[DFT-LDA] Ga4In4Mg (I4/mmm, tetragonal) (remark: doubtful): D(E) averaged from about 0.2 eV below to about 0.2 eV above EF = 0.372 states/eV per atom